a free-standing (100) film of 6 cation layers cut from polar orthorhombic (Pca21) HfO2, polar axis c, with 2 NH3 taken up on each face per 25 Å² cell; one-shot HSE06 on r2SCAN+rVV10 orbitals and geometries (remark: not checked against measurements; the lowest empty level may be a vacuum state; it may have no barrier to the lower form; sensitive to the arrangement of H; only metastable; the k-mesh can miss a band edge); electron affinity averaged over both surfaces 0.60 eV; calculated band gap (counting any surface states) 4.54 eV
unsupported 5-cation-layer Hf0.5Zr0.5O2 (211) slab cleaved from the antipolar Pbca phase, bare slab biaxially strained by +1.5%, Hf and Zr on alternating cation planes, indices based on a 10.0 × 5.2 × 5.1 Å unit cell; r2SCAN+rVV10 (remark: not checked against measurements; it may have no barrier to the lower form; only metastable; the k-mesh can miss a band edge); electron affinity from the bulk band edge for the surface with the higher vacuum level 2.98 eV; Eea relative to the bulk conduction-band edge (face with the lower vacuum energy) 2.93 eV